Calculations on yttrium nickel arsenide (YNi4As2) (space group P4_2/mnm, No. 136) with r²SCAN yield a mean Bader basin volume (Y) of 14.0 Å³, a mean Bader basin volume (Ni) of 12.0 Å³ and a mean Bader basin volume (As) of 17.6 Å³. Calculations on C16H12N8PdPtS4 (space group C2/m, No. 12) with r2SCAN+rVV10 yield an electron density of states mass of 6.9 m_e, an effective density of conduction states at 300 K of 4.5e+20 per cm³, a distance to the next conduction band of 0.05 eV, a hole mass of 6.1 m_e, a hole density of states mass of 6.8 m_e and an effective density of valence states at 300 K of 4.5e+20 per cm³. Calculations on HgAuI3 (space group P-1) with r2SCAN+rVV10 yield an electrons per atom (filled shells, Hg 5d) of 10, a band centre from the valence band top (filled shells, Hg 5d) of -6.48 eV, an electrons per atom (filled shells, Au 5d) of 9.7, a band centre from the valence band top (filled shells, Au 5d) of -2.38 eV, an electrons per atom (filled shells, I 5p) of 5.3 and a band centre from the valence band top (filled shells, I 5p) of -2.05 eV. Calculations on intermetallic ZrWMo14 (space group Cmmm, No. 65) with r²SCAN yield an interband ε2 (0.5 eV) of 44, an interband ε2 (0.75 eV) of 30, an interband ε2 (1 eV) of 28, an interband ε2 (1.25 eV) of 31, an interband ε2 (1.5 eV) of 32 and an interband ε2 (2 eV) of 29.